DFT results

According to PET-MAD-S 1.6 (machine-learned potential), tetragonal C4GePb5 (space group I-4) has a lowest zone-centre optic mode frequency (negative when imaginary) of 59.17 cm^-1.